Computed values

Q: What does PBE0-D3(BJ)/SMD//B3LYP-D4 give for the aqueous cleavage of the Si-O bond of Si(OPO(OH)2)(OSiH3)2-OSiH3 (a cluster model of SiO2) by OH⁻ (with 3 extra explicit water molecules and 1 M etchant, via an associative route) (remark: this method missed its lab check)?
A: The free energy of activation ΔG<sub>act</sub> (25 °C, max. rise from reactants or any prior minimum) is 43.7 kJ/mol and the log10(k<sub>Eyring</sub>/s⁻¹) per bond at 25 °C with 1 mol/L etchant is 5.1.